Simulation summary

DFT-PBEsol predicts that BaNiSn2 in R-3m (on the lattice of BaPdSn2) has a basal-plane ρλ of 18.44 10⁻¹⁶ Ω m² and a ρλ along the c-axis of 37.65 10⁻¹⁶ Ω m².
DFT (r2SCAN) predicts that HfZrMoAu in P4mm, tetragonal (on the lattice of HfZrMoRh) has a basal-plane ρλ of 10.68 10⁻¹⁶ Ω m² and a ρλ along the c-axis of 9.259 10⁻¹⁶ Ω m².
DFT (r2SCAN) predicts that CaNi₂Si in R3̄m, rhombohedral has a basal-plane ρλ of 6.827 10⁻¹⁶ Ω m² and a ρλ along the c-axis of 56.01 10⁻¹⁶ Ω m².
r2SCAN+D3(BJ)-ATM gives bcc elemental barium (-3% biaxial strain in the (001) plane) a basal-plane ρλ of 24.28 10⁻¹⁶ Ω m², a ρλ along the c-axis of 21.54 10⁻¹⁶ Ω m², a strain energy per atom of 5.026 meV per atom and an average in-plane stress (tensile positive) of -0.409 GPa.
DFT-PBEsol predicts that PtCdAgZn in P4mm, tetragonal has a basal-plane ρλ of 10.91 10⁻¹⁶ Ω m², a ρλ along the c-axis of 10.22 10⁻¹⁶ Ω m², a Poisson's ratio (Hill) of 0.378, a polycrystalline longitudinal sound velocity of 3.556 km s⁻¹, a polycrystalline transverse sound velocity of 1.576 km s⁻¹ and a Debye characteristic temperature from elastic data of 208.9 K.
DFT (r2SCAN) gives LaNiGe2 in R-3m a basal-plane ρλ of 19.47 10⁻¹⁶ Ω m² and a ρλ along the c-axis of 19.48 10⁻¹⁶ Ω m².
DFT (r2SCAN) gives CdSb₂ in P3̄m1, trigonal a basal-plane ρλ of 13.53 10⁻¹⁶ Ω m² and a ρλ along the c-axis of 13.92 10⁻¹⁶ Ω m².
DFT-PBEsol predicts that Lu₃Zn₂Ga in P4/mmm, tetragonal has a basal-plane ρλ of 13.03 10⁻¹⁶ Ω m², a ρλ along the c-axis of 16.30 10⁻¹⁶ Ω m², a Poisson's ratio (Hill) of 0.273, a polycrystalline longitudinal sound velocity of 3.616 km s⁻¹, a polycrystalline transverse sound velocity of 2.020 km s⁻¹ and a Debye characteristic temperature from elastic data of 245.8 K.
DFT-PBEsol gives BaLaCu2Ge2 in P4mm a basal-plane ρλ of 19.52 10⁻¹⁶ Ω m², a ρλ along the c-axis of 169.5 10⁻¹⁶ Ω m², a Poisson's ratio (Hill) of 0.248, a polycrystalline longitudinal sound velocity of 3.413 km s⁻¹, a polycrystalline transverse sound velocity of 1.975 km s⁻¹ and a Debye characteristic temperature from elastic data of 230.9 K.
BEEF-vdW predicts that Zr₂Nb in I4/mmm, tetragonal has a basal-plane ρλ of 5.227 10⁻¹⁶ Ω m² and a ρλ along the c-axis of 10.95 10⁻¹⁶ Ω m².
DFT (r2SCAN) gives ScCdGa in P6̄m2, hexagonal a basal-plane ρλ of 13.92 10⁻¹⁶ Ω m² and a ρλ along the c-axis of 10.39 10⁻¹⁶ Ω m².
DFT-PBEsol predicts that In₂AlNSb₂ in P3m1, trigonal has a basal-plane ρλ of 44.41 10⁻¹⁶ Ω m², a ρλ along the c-axis of 92.85 10⁻¹⁶ Ω m², a Poisson's ratio (Hill) of 0.354, a polycrystalline longitudinal sound velocity of 3.754 km s⁻¹, a polycrystalline transverse sound velocity of 1.786 km s⁻¹ and a Debye characteristic temperature from elastic data of 203.2 K.
DFT-PBEsol gives tungsten(IV) oxide (WO₂) in Fm3̄m, cubic (-1% biaxial strain in the (001) plane) a basal-plane ρλ of 6.412 10⁻¹⁶ Ω m², a ρλ along the c-axis of 6.625 10⁻¹⁶ Ω m², a strain energy per atom of -0.179 meV per atom and an average in-plane stress (tensile positive) of 0.068 GPa.
DFT-PBEsol predicts that Pt in Fm-3m (+2% uniaxial strain along [001]) has a basal-plane ρλ of 3.441 10⁻¹⁶ Ω m², a ρλ along the c-axis of 3.537 10⁻¹⁶ Ω m², a strain energy per atom of 3.151 meV per atom and a uniaxial stress σ (positive in tension) of 3.416 GPa.
r2SCAN+rVV10 predicts that TiCoAl in I4mm (-1% uniaxial strain along [001]) has a basal-plane ρλ of 12.25 10⁻¹⁶ Ω m², a ρλ along the c-axis of 14.23 10⁻¹⁶ Ω m², a strain energy per atom of 0.512 meV per atom and a uniaxial stress σ (positive in tension) of -1.124 GPa.
DFT (r2SCAN) predicts that BaCuZn₂ in R3m, rhombohedral has a basal-plane ρλ of 11.37 10⁻¹⁶ Ω m² and a ρλ along the c-axis of 32.03 10⁻¹⁶ Ω m².
DFT-PBEsol predicts that CaMgGa₃ in I4̄m2, tetragonal has a basal-plane ρλ of 16.46 10⁻¹⁶ Ω m², a ρλ along the c-axis of 29.55 10⁻¹⁶ Ω m², a Poisson's ratio (Hill) of 0.213, a polycrystalline longitudinal sound velocity of 4.840 km s⁻¹, a polycrystalline transverse sound velocity of 2.921 km s⁻¹ and a Debye characteristic temperature from elastic data of 352.3 K.
WC predicts that α-aluminium (-3.6% uniaxial strain along [111], other dimensions held) has a basal-plane ρλ of 4.915 10⁻¹⁶ Ω m² and a ρλ along the c-axis of 5.352 10⁻¹⁶ Ω m².
DFT-PBEsol gives ordered TiNiGe₀.₅Si₀.₅ in P4mm, tetragonal a basal-plane ρλ of 29.90 10⁻¹⁶ Ω m², a ρλ along the c-axis of 23.15 10⁻¹⁶ Ω m², a Poisson's ratio (Hill) of 0.279, a polycrystalline longitudinal sound velocity of 6.680 km s⁻¹, a polycrystalline transverse sound velocity of 3.701 km s⁻¹ and a Debye characteristic temperature from elastic data of 517.2 K.
DFT-PBEsol predicts that Hf2Pt3Al in R-3m has a basal-plane ρλ of 14.85 10⁻¹⁶ Ω m², a ρλ along the c-axis of 11.65 10⁻¹⁶ Ω m², a Poisson's ratio (Hill) of 0.324, a polycrystalline longitudinal sound velocity of 4.489 km s⁻¹, a polycrystalline transverse sound velocity of 2.290 km s⁻¹ and a Debye characteristic temperature from elastic data of 299.7 K.
DFT-PBEsol predicts that dititanium nitride (Ti₂N) in R3̄m, rhombohedral (on the lattice of Mo2N) has a basal-plane ρλ of 9.080 10⁻¹⁶ Ω m² and a ρλ along the c-axis of 7.433 10⁻¹⁶ Ω m².
DFT-PBEsol predicts that Ag₂SnSb in R3m, rhombohedral has a basal-plane ρλ of 14.46 10⁻¹⁶ Ω m² and a ρλ along the c-axis of 9.791 10⁻¹⁶ Ω m².
rMS-RPBEl gives molybdenum monoarsenide (MoAs) in P6̄m2, hexagonal (-2% uniaxial strain along [0001]) a basal-plane ρλ of 13.66 10⁻¹⁶ Ω m², a ρλ along the c-axis of 10.44 10⁻¹⁶ Ω m², a strain energy per atom of 6.173 meV per atom and a uniaxial stress σ (positive in tension) of -6.222 GPa.
DFT (LDA) gives RhPd in P4/mmm, tetragonal (on the lattice of RhNi) a basal-plane ρλ of 3.509 10⁻¹⁶ Ω m² and a ρλ along the c-axis of 3.215 10⁻¹⁶ Ω m².